Simulation summary

m-hafnium oxide, Rh dopant on a Hf site, charge 0, spin 1/2, about C1 symmetry, nucleus: Hf with 7 O at 2.04 to 2.22 Å, 3.17 Å from the atom with the most spin; r2SCAN on HSE06 geometries; spin-up minus spin-down electron count in the atom's Voronoi cell: 0.001 electrons
Ge at the [11̄00](112̄1) STGB in hcp Ru (tilt axis [11̄00], boundary plane (112̄1)), one segregated atom for every 0.84 nm² of boundary; DFT (PBEsol) (remark: only its sign in r2SCAN was checked against measurements); solute-induced change in the work of separation per solute atom in the Rice-Wang model, solute staying where cleavage leaves it (negative = embrittling): -1.86 eV
zircon-type hafnium silicate, Sb hopping between interstitial positions, path: the lowest for long-range travel along one line, charge -1; HSE06 hybrid DFT (remark: a rival form or path lies close; not checked against measurements); ΔP_min, lowest principal value of the transition-state elastic dipole tensor less the orientational average of the ground-state one (P > 0 for expansion): -10.7 eV; middle principal value of the elastic dipole difference between the transition state and the orientational average of the ground state, positive for expansion: 0.7 eV; largest principal value of the saddle-point elastic dipole tensor relative to the orientationally averaged ground-state dipole tensor (positive for lattice expansion): 7.9 eV
amorphous In-Ga-Zn oxide (In:Ga:Zn = 5:1:3), O atom (bonded to 1 Ga and 3 Zn; 3.07 Å from the defect) at an O vacancy holding one H (charge -1; as H on metal; the missing O was bonded to 1 In, 1 Ga and 1 Zn; nearest metals Zn at 1.5 Å, In at 2.1 Å, Ga at 2.5 Å, Zn at 3.3 Å and Zn at 3.4 Å); HSE06 on r2SCAN geometries (remark: such values missed their lab check; a learned potential made the glass; it may ionize in a larger cell; metals trap two of the electrons, and in HSE06 such forms are almost never as stable as charge +1); ¹⁷O quadrupolar coupling constant C_Q: 2.88 MHz
TS1 structure for attack of H₂SO₄ on WO₂(OH)-OWO₂OH (a molecular model of WO₃) leading to W–O cleavage in water, 3 further explicit waters, etchant at 1 mol/L, its parts already together, a path on which the metal first binds the new group; at this point: W-O forms; ωB97M-V/SMD//B3LYP-D4; WBI(W–O_leaving): 0.80; bond order (Wiberg) of the nascent W–O bond: 0.04
germanium (100) surface in the 2×1 reconstruction with one hydrogen atom at each end of every dimer, etch step (*Ge)2GeI2 + HI(g) → (*Ge)GeI3 + *GeH (HI breaking the Ge-Ge back bond; once the site has reacted with 1 HI), periodic slab with a lateral area of 1.28 nm²; r2SCAN+rVV10; Ge-I distance at the transition state (a bond that the reaction forms): 3.67 Å; Ge-H distance at the transition state (a bond that the reaction forms): 1.87 Å; scissile I–H bond length in the transition structure: 2.47 Å; scissile Ge–Ge bond length in the transition-state geometry: 3.11 Å; lower-bound value of the transition structure's imaginary frequency: 290 cm^-1
a single Au adatom at a B step (with a triangular microfacet) of Os(0001); transition-state theory on r2SCAN+rVV10 (remark: this method missed its lab check on barriers); rate constant k(25 °C) per path for descent of the step by hopping: 4.8e+06 s⁻¹; rate constant k(100 °C) per path for descent of the step by hopping: 5.6e+07 s⁻¹; rate constant k(250 °C) per path for descent of the step by hopping: 9.3e+08 s⁻¹; rate constant k(400 °C) per path for descent of the step by hopping: 4.4e+09 s⁻¹
rhombohedral barium titanate, N dopant on an O site; HSE06 hybrid DFT (remark: an unsure finite-size correction; the host's gap is unsure; not checked against measurements); (5+/4+) thermodynamic transition level above the valence band edge: 0.79 eV; (5+/4+) thermodynamic transition level below the conduction band edge: 3.36 eV